| Crystal | Space group | System | Method | Remark | Result | measured |
|---|---|---|---|---|---|---|
| intermetallic KMgBi (100) surface | P4/nmm | thickness t = 4.9 Å | BLYP | - | conduction band minimum below the vacuum level 1.56 eV | - |
| ordered MgS0.5Se0.5 (110) surface | P4/mmm | thickness t = 8.0 Å | PBEsol | - | calculated smallest valence-to-conduction band gap at the same k-point 2.299 eV | - |
| SnO2 | P6422 | - | r2SCAN | - | heat of formation -1.39 eV atom⁻¹ | SnO2 (rutile, P42/mnm): formation enthalpy = -138.8 kcal/mol |
| intermetallic YZrPt2 | Amm2 | - | MACE-MPA-0 (machine-learned potential) | - | cell volume per atom 20.9 Å3/atom | - |
| lanthanum rhodium arsenide (LaRh2As2) | P4/nmm | (100)-oriented surface, thickness t = 6.5 Å | PBE | - | vacuum work function 3.92 eV | - |
| NiSi (nickel monosilicide) | - | thin (001)-oriented layer, thickness ~8 Å, Ge replacing the outermost Si atoms | revPBE | - | calculated Eg 0.00 eV | - |
| Ga2S2Te | I41md | V(S)[0], 30 atoms per supercell, pure elements as reference | PBE | - | defect formation energy 2.10 eV | - |
| Pd6GeSi2 | P31m | Au substituting for Pd (11-fold site), 1 in 18 | TPSS | - | electronic DOS in a window of about ±0.4 eV centered on the Fermi energy 0.176 states/eV per atom | - |
| yttrium scandium indium nitride (YSc2InN4) | I-4m2 | (100)-oriented surface, thickness t = 11.6 Å | PBEsol | - | conduction band minimum below the vacuum level 2.79 eV | - |
| potassium lithium tantalum oxide (KLiTa2O6) | R3 | V(O)[0] (3-fold site), periodic cell with 30 atoms | PBEsol | doubtful: the moment doesn't fit the electron count, so bands are partly filled on this k-mesh | total magnetization of the cell 0.912 Bohr magnetons; maximum site-projected spin moment 0.149 Bohr magnetons | - |
| intermetallic Hf4TlSn2 | Cmmm | - | SCAN | doubtful: it includes the strain energy of another functional's geometry | heat of formation -0.06 eV atom⁻¹ | - |
| Rb2AgInBrCl5 | I4mm | - | revPBE+D3(BJ) | - | cell volume per atom 29.4 Å3/atom | - |
| SnSiGe2 | R3m | - | LAK | - | calculated Eg 0.00 eV | - |
| lithium copper bismuth oxide (LiCuBi2O6) | R32 | - | WC | - | electronic DOS in a window of about ±0.4 eV centered on the Fermi energy 0.335 states/eV per atom; mixing enthalpy with respect to R-3c LiBiO3 and R-3c CuBiO3 -4.368 meV per atom | - |
| Si5C | I-4m2 | V(Si)[0] (site 2 of 3), periodic cell with 54 atoms | PBEsol | - | electronic DOS in a window of about ±0.4 eV centered on the Fermi energy 0.124 states/eV per atom | - |
| MgCd3 | Pm-3m | (111) surface, 10.3 Å film | PBE+D3(BJ) | - | vacuum work function 3.93 eV | - |